Simulation summary

Task: estimate the PBEsol result for ordered Hg$_{0.5}$Zn$_{0.5}$S$_{0.25}$Te$_{0.75}$ [Cm].
Answer: E$_{form}$ -0.28 eV per atom

Q: What does LDA give for a two-dimensional crystal of Be$_{2}$H$_{3}$BO$_{5}$ [P1] (1L) (remark: doubtful: it includes the strain energy of another functional's geometry)?
A: The E$_{form}$ is -2.13 eV per atom.

Task: estimate the PBEsol result for TiCoGe [Pnma].
Answer: E$_{form}$ -0.69 eV per atom

Q: What does MACE-MPA-0 (machine-learned potential) give for Rb$_{5}$AgO$_{2}$S [P4/mmm]?
A: The E$_{form}$ is -1.00 eV per atom.

Q: What does WC give for ordered Ta$_{2.5}$Nb$_{0.5}$Si$_{2}$ [P4/m] (remark: doubtful: it includes the strain energy of another functional's geometry)?
A: The E$_{form}$ is -0.61 eV per atom.

Q: What does rVV10 give for TaMo$_{3}$Se$_{2}$S$_{4}$Te$_{2}$ [Cm]?
A: The E$_{form}$ is -0.70 eV per atom.

Task: estimate the AM05 result for CuMn2Sn2 [Pmma] (remark: doubtful: it includes the strain energy of another functional's geometry).
Answer: E$_{form}$ 0.14 eV per atom

Task: estimate the HSE06 result for K$_{2}$SBr$_{6}$ [Fm$\bar{3}$m].
Answer: E$_{form}$ -0.84 eV per atom

Q: What does r2SCAN+SOC give for LaPdAuSn$_{2}$ [P4/nmm] (remark: doubtful: it includes the strain energy of another functional's geometry)?
A: The E$_{form}$ is -0.80 eV per atom.

Task: estimate the BEEF-vdW result for ordered ZrSb$_{0.5}$P$_{0.5}$ [P6$_{3}$/mmc] (remark: doubtful: it includes the strain energy of another functional's geometry).
Answer: E$_{form}$ -1.11 eV per atom

Task: estimate the PET-OMat-S (machine-learned potential) result for Pt$_{2}$Ni$_{5}$Ga$_{2}$ [C2/m].
Answer: E$_{form}$ -0.28 eV per atom

Task: estimate the mBEEF result for ordered Mg$_{0.75}$Hg$_{0.25}$Te$_{0.25}$Se$_{0.75}$ [R3m].
Answer: E$_{form}$ -1.03 eV per atom

Q: What does optPBE-vdW give for LaB8 [P6/mmm]?
A: The E$_{form}$ is 0.45 eV per atom.

Q: What does r2SCAN give for MnNiS4 [C2/m] (remark: doubtful: it includes the strain energy of another functional's geometry)?
A: The E$_{form}$ is -0.55 eV per atom.

Q: What does HSE06 give for beta-tridymite SiO$_{2}$?
A: The E$_{form}$ is -2.97 eV per atom.
In the lab, SiO2 (alpha quartz, P3121) shows a formation enthalpy of -910.94 kJ/mol.

Q: What does SevenNet-l3i5+D3(BJ) (machine-learned potential) give for Ag$_{2}$BiSbO$_{2}$S$_{2}$ [Imma]?
A: The E$_{form}$ is -0.70 eV per atom.